Simulation summary

formula	space group	case	theory	remark	result
BiCl2CuS	Cmcm	uniaxially strained by -2% along [100]	PET-OMat-S+D3(BJ) (machine-learned potential)	-	energy relative to the unstrained cell 1.128 meV/atom; uniaxial stress, positive in tension -0.828 GPa
Cd2S2SeZn	I-4m2	biaxially strained by -0.5% in the (001) plane	PBEsol	-	energy relative to the unstrained cell 0.268 meV/atom; mean in-plane stress, positive in tension -0.286 GPa
PbSeO3	-	sheet, +1.5% biaxial strain in its plane	PET-MAD-S 1.6 (machine-learned potential)	-	energy relative to the unstrained cell 1.377 meV/atom; mean in-plane stress, positive in tension 0.361 N/m
BiO6Pb2Ta	Amm2	biaxially strained by -0.75% in the (001) plane	PBEsol	-	energy relative to the unstrained cell 0.777 meV/atom; mean in-plane stress, positive in tension -0.968 GPa
RuFeTe2Se2	P2/m	+1.5% biaxial strain in the (100) plane	r²SCAN	doubtful	energy relative to the unstrained cell 6.240 meV/atom; mean in-plane stress, positive in tension 3.357 GPa
Ni3Fe	R-3m	-0.5% biaxial strain in the (11-20) plane	PET-OMat-S (machine-learned potential)	-	energy relative to the unstrained cell 0.589 meV/atom; mean in-plane stress, positive in tension -1.750 GPa
Rh3W	P6_3/mmc	biaxially strained by -1% in the (0001) plane	SevenNet-l3i5 (machine-learned potential)	-	energy relative to the unstrained cell 4.098 meV/atom; mean in-plane stress, positive in tension -4.632 GPa
C2SiZr	R3m	biaxially strained by +3.6% in the (0001) plane, cell otherwise fixed	PBEsol	-	energy relative to the unstrained cell 36.03 meV/atom; mean in-plane stress, positive in tension 11.52 GPa
β′-AgZn	-	uniaxially strained by -0.5% along [111]	PET-OMAD-S (machine-learned potential)	-	energy relative to the unstrained cell 0.192 meV/atom; uniaxial stress, positive in tension -0.817 GPa
ordered Sn0.5Si0.5O2	P2_1	+0.75% shear deformation between [001] and [010]	PBEsol	-	energy relative to the unstrained cell -0.059 meV/atom; shear stress 0.108 GPa
MgZnPI	P3m1	-0.8% biaxial strain in the (0001) plane	AM05	-	energy relative to the unstrained cell 1.093 meV/atom; mean in-plane stress, positive in tension -0.797 GPa
Cr3KO8	C2/m	uniaxially strained by +1% along [001]	CHGNet 0.3.0 (machine-learned potential)	-	energy relative to the unstrained cell 0.127 meV/atom; uniaxial stress, positive in tension 0.284 GPa
HfS6SnZr	P3m1	biaxially strained by +2.25% in the (0001) plane	PET-OMat-S+D3(BJ) (machine-learned potential)	-	energy relative to the unstrained cell 10.92 meV/atom; mean in-plane stress, positive in tension 3.364 GPa
Bi2Se2Te	-	free-standing 2D crystal, biaxial strain ε_∥ = +1%	LDA	-	energy relative to the unstrained cell 1.431 meV/atom; mean in-plane stress, positive in tension 0.783 N/m
CoMnNi2	Pmmm	uniaxially strained by -4.5% along [001]	CHGNet 0.3.0 (machine-learned potential)	-	energy relative to the unstrained cell 13.66 meV/atom; uniaxial stress, positive in tension -10.12 GPa
O10SbTa3	Pm	uniaxially strained by +2.25% along [010], zero transverse strain	PET-OMat-S+D3(BJ) (machine-learned potential)	-	energy relative to the unstrained cell 13.17 meV/atom; uniaxial stress, positive in tension 13.29 GPa
Ge4PbSi2Sn	Fmm2	biaxially strained by -3% in the (001) plane	PET-MAD-S 1.6 (machine-learned potential)	-	energy relative to the unstrained cell 14.56 meV/atom; mean in-plane stress, positive in tension -3.083 GPa
ordered Ge0.9Si0.1	I-4m2	biaxially strained by -1.2% in the (001) plane	PET-OMat-S (machine-learned potential)	-	energy relative to the unstrained cell 2.423 meV/atom; mean in-plane stress, positive in tension -1.405 GPa
thortveitite-type indium germanate	-	uniaxially strained by +0.5% along [001]	PBEsol	-	energy relative to the unstrained cell 0.136 meV/atom; uniaxial stress, positive in tension 0.666 GPa
BiCuOTe	P4/nmm	uniaxially strained by +3% along [001]	PET-OMAD-S (machine-learned potential)	-	energy relative to the unstrained cell 3.664 meV/atom; uniaxial stress, positive in tension 2.209 GPa
Si7Ge	P-43m	-2.4% biaxial strain in the (001) plane	GFN1-xTB (tight binding)	-	energy relative to the unstrained cell 10.91 meV/atom; mean in-plane stress, positive in tension -3.350 GPa
niobium dioxide	C2/m	biaxially strained by +2.25% in the (001) plane	WC	-	energy relative to the unstrained cell 17.18 meV/atom; mean in-plane stress, positive in tension 8.816 GPa
HfZr3C4	Pm-3m	+2.4% biaxial strain in the (110) plane, other dimensions held	PET-OMat-S (machine-learned potential)	-	energy relative to the unstrained cell 24.11 meV/atom; mean in-plane stress, positive in tension 11.55 GPa
GeO4Ti	P-42_1m	biaxially strained by +0.8% in the (001) plane	PET-OMAD-S (machine-learned potential)	-	energy relative to the unstrained cell 1.315 meV/atom; mean in-plane stress, positive in tension 2.634 GPa
ordered HgCl0.5I0.5	I4mm	uniaxially strained by +2% along [110]	r2SCAN+D3(BJ)	-	energy relative to the unstrained cell 0.975 meV/atom; uniaxial stress, positive in tension 0.543 GPa
high quartz (silica)	-	uniaxially strained by +0.5% along [0001]	r²SCAN	-	energy relative to the unstrained cell 0.110 meV/atom; uniaxial stress, positive in tension 0.533 GPa
CdI2-type tin diselenide	-	+6.75% shear deformation between [11-20] and [1-100]	PBE+D3(BJ)	-	energy relative to the unstrained cell 13.72 meV/atom; shear stress 2.556 GPa
tausonite (strontium titanate)	-	biaxially strained by +0.8% in the (001) plane	SevenNet-l3i5 (machine-learned potential)	-	energy relative to the unstrained cell 1.607 meV/atom; mean in-plane stress, positive in tension 2.590 GPa
CaZn2P2	P-3m1	-1.5% biaxial strain in the (11-20) plane	PET-OMAD-S+D3(BJ) (machine-learned potential)	-	energy relative to the unstrained cell 4.260 meV/atom; mean in-plane stress, positive in tension -2.630 GPa
w-boron nitride	-	biaxially strained by -0.75% in the (0001) plane	GFN1-xTB (tight binding)	-	energy relative to the unstrained cell 2.245 meV/atom; mean in-plane stress, positive in tension -8.248 GPa
AlCNbTi	P-3m1	uniaxially strained by -1.5% along [0001]	PET-OMat-S (machine-learned potential)	-	energy relative to the unstrained cell 2.569 meV/atom; uniaxial stress, positive in tension -3.655 GPa
MgO6PtSr3	R-3c	uniaxially strained by -2.4% along [1-100], zero transverse strain	PBE	-	energy relative to the unstrained cell 5.229 meV/atom; uniaxial stress, positive in tension -4.807 GPa